First-principles data

Calculations on interstitial B at the coincidence interface of B20 CoSi(001) with two sheets of graphene (most stable interstitial site, one solute atom per 0.77 nm², matched at 4:15 surface cells, rotated by 15°, graphene strained by 0.8% and -3%) with r2SCAN+rVV10 (remark: not checked against measurements; an idealized interface, with no sites tried inside the graphene; r2SCAN probably overstates its magnetism; may not be fully relaxed; the host has moments that may be an artifact; the interface was relaxed in a higher electronic state) yield a segregation energy from an interstitial site in bulk CoSi (negative if bound) of -1.48 eV.